Task: estimate the HSE06 + transition-state theory with r2SCAN prefactors result for O-site vacancy in 5:1 In:Ti amorphous oxide (cation atomic ratio) (mean over sites) (remark: a learned potential made the glass; not checked against measurements).
Answer: log10 k_hop(100 °C) in s⁻¹, minimum-E_m vacancy jump, vacancy charge +2 5.5 and log10 k_hop(250 °C) in s⁻¹, minimum-E_m vacancy jump, vacancy charge +2 7.6

Task: estimate the r2SCAN + transition-state theory result for the molecular N2 interstitial defect in low-density a-InGaZnO4 (5.24 g/cc) (mean over sites beside voids) (remark: a learned potential made the glass; not checked against measurements; a lower hop is often missed; one hop doesn't show how mobile it is).
Answer: log₁₀(k/s⁻¹) of the lowest-barrier N2 migration hop at 100 °C, q = 0 -11.2, log₁₀(k/s⁻¹) of the lowest-barrier N2 migration hop at 250 °C, q = 0 -4.7 and log₁₀(k/s⁻¹) of the lowest-barrier N2 migration hop at 400 °C, q = 0 -1.0

Task: estimate the HSE06 + transition-state theory with r2SCAN prefactors result for O-site vacancy in 1:1 Ga:Zn amorphous oxide (cation atomic ratio) (mean over sites) (remark: a learned potential made the glass; not checked against measurements).
Answer: log10 k_hop(100 °C) in s⁻¹, minimum-E_m vacancy jump, vacancy charge +2 2.2

Q: What does DD-PBE0 + transition-state theory with r2SCAN prefactors give for F on O's site in amorphous In-Ga-Zn oxide (In:Ga:Zn = 5:1:6) (mean over sites) (remark: a learned potential made the glass; not checked against measurements; a lower hop is often missed; one hop doesn't show how mobile it is)?
A: The log10(rate/s⁻¹) of the lowest-barrier F hop to a new site, q = +1, T = 100 °C is -10.9, the log10(rate/s⁻¹) of the lowest-barrier F hop to a new site, q = +1, T = 250 °C is -4.2 and the log10(rate/s⁻¹) of the lowest-barrier F hop to a new site, q = +1, T = 400 °C is -0.4.